HSE06 on r2SCAN geometries gives a Ga atom (bonded to 4 O; 3.60 Å from the defect) at an O vacancy (charge +2; the missing O was bonded to 2 In and 1 Ga; nearest metals In at 2.3 Å, In at 2.5 Å, Ga at 3.0 Å, In at 3.2 Å and Ga at 3.4 Å) in am-InGaZnO4 (remark: such values missed their lab check; a learned potential made the glass) a C_Q (e²qQ/h) of ⁷¹Ga of 31.8 MHz.
HSE06 on r2SCAN geometries predicts that a Ga atom (bonded to 5 O; to 4 O without the defect; 3.92 Å from the defect) at an O vacancy holding one H (charge -1; as H on metal; the missing O was bonded to 1 In, 1 Ga and 1 Zn; nearest metals Zn at 1.5 Å, Ga at 1.6 Å, In at 2.4 Å, Ga at 3.1 Å and Zn at 3.3 Å) in In-Ga-Zn oxide (amorphous, 1:3:2 metal atomic ratio) (remark: such values missed their lab check; a learned potential made the glass; the structure isn't a minimum in HSE06; metals trap two of the electrons, and in HSE06 such forms are almost never as stable as charge +1; the sign means little, as η is near 1) has a C_Q (e²qQ/h) of ⁷¹Ga of 9.2 MHz.
r2SCAN with semicore states gives a Ga atom (bonded to 5 O at 1.87 to 1.96 Å) (the lower in coupling of 2 such) in am-Ga2O3 (defect-free, melt-quenched sample 3) (remark: such values missed their lab check; a learned potential made the glass) a C_Q (e²qQ/h) of ⁷¹Ga of -12.6 MHz.
r2SCAN gives a Ga atom (neighbours O at 1.90, 1.90, 1.97 and 2.09 Å; H at 1.56 Å; nearest metal Ga at 2.92 Å; 1.56 Å from the defect) at interstitial H (charge -1; as H on metal; nearest metals Ga at 1.6 Å, Ga at 2.5 Å, Ga at 2.8 Å, Ga at 3.0 Å and Ga at 3.3 Å) in non-crystalline Ga-Zn oxide of metal composition Ga:Zn = 5:1 (remark: such values missed their lab check; a learned potential made the glass; usually not the lowest form at this charge) a C_Q (e²qQ/h) of ⁷¹Ga of -27.3 MHz and an EFG asymmetry parameter η of 0.66.
HSE06 on r2SCAN geometries predicts that a Ga atom (bonded to 4 O; 3.87 Å from the defect) at interstitial H (charge -1; as H on metal; nearest metals Zn at 1.6 Å, Ga at 2.2 Å, Ga at 2.4 Å, Ga at 2.9 Å and Ga at 3.0 Å) in non-crystalline Ga-Zn oxide of metal composition Ga:Zn = 1:1 (remark: such values missed their lab check; a learned potential made the glass; usually not the lowest form at this charge) has a C_Q (e²qQ/h) of ⁷¹Ga of 8.5 MHz.